{"compound": "ThSbAs", "space_group": "P4/nmm, tetragonal", "method": "r2SCAN+rVV10", "magnetization M [μB per atom]": 0.0}
{"compound": "bct-boron nitride", "method": "vdW-DF-cx", "magnetization M [μB per atom]": 0.0}